| Formula | Space group | Method | Remark | E_f [eV atom⁻¹] | measured |
|---|---|---|---|---|---|
| monoclinic SnGe2Se3 | C2/m | MACE-MPA-0 (machine-learned potential) | - | -0.28 | - |
| CdHgS2 | P-4m2 | DFT-PBE | - | -0.40 | - |
| clinopyroxene magnesium metagermanate | - | PBE+D3(BJ) | doubtful: it includes the strain energy of another functional's geometry | -2.19 | MgGeO3 (phase not stated): formation enthalpy -1208.3 kJ/mol (298 K) |
| rhombohedral La4Y2O9 | R3 | DFT-PBE | doubtful: it includes the strain energy of another functional's geometry | -3.45 | - |
| hexagonal MgTe (magnesium telluride) | P6_3/mmc | PET-MAD-S 1.6 (machine-learned potential) | - | -0.99 | MgTe (phase not stated): formation enthalpy -209.3 kJ/mol, or -1.085 eV/atom (298.15 K) |
| orthorhombic TiPtSi | Pnma | SevenNet-l3i5 (machine-learned potential) | - | -1.02 | - |
| cubic perovskite AlBiO3 | Pm-3m | DFT (LDA) | - | -2.46 | - |
| Gd2GaAl2 | Fdd2 | PBE+U | - | -0.47 | - |
| InGaAlSb3 | Cm | DFT-PBE | - | -0.13 | - |
| orthorhombic TaTiN2 | Imm2 | DFT (r2SCAN) | - | -1.47 | - |
| rock salt titanium nitride | - | DFT (r2SCAN) | - | -1.96 | formation enthalpy -338 kJ/mol (cubic, 298 K) |
| hexagonal Ni4AlSi | P-6m2 | revTPSS | doubtful: it includes the strain energy of another functional's geometry | -0.53 | - |
| monoclinic TaNbO5 | Pm | DFT-PBEsol | doubtful: it includes the strain energy of another functional's geometry | -2.78 | - |
| orthorhombic Pb2TiSnO6 | Amm2 | MACE-MPA-0 (machine-learned potential) | - | -1.99 | - |
| rhombohedral In3GaSe2S2 | R3m | PBE+D3(BJ) | - | -0.54 | - |
| hexagonal BiGaO3 | P6_3/mmc | DFT (LDA) | - | -1.70 | - |